Computed values

r²SCAN gives silicon incorporated on the aluminum sublattice in CuAl (No. 12) (the 2d Al site, cell with β = 125°) a relaxation volume in a 240-site supercell of -2.3 Å^3, a minimum interatomic distance between the defect atom and Cu of 2.33 angstrom and a Bader net charge of the silicon atom forming the defect of -0.48 e.
transition-state theory on r2SCAN+rVV10 gives the reaction B(C2H5)3(g) + H* → B(C2H5)2* + C2H6(g) (exchange with a surface group; the molecule's C atom bonds to the surface group's H atom, and the rest of the molecule stays on the surface) at a surface N adatom on 2×2-reconstructed GaN(0001) surface with N adatoms and H coverage (1.05 nm² cell) (remark: not checked against measurements; a higher saddle may lie on the way) a log10 of the rate constant in s⁻¹ from an intermediate at 700 °C of 5.3, a log10 of the rate constant in s⁻¹ from an intermediate at 900 °C of 6.7 and a log10 of the rate constant in s⁻¹ from an intermediate at 1100 °C of 7.6.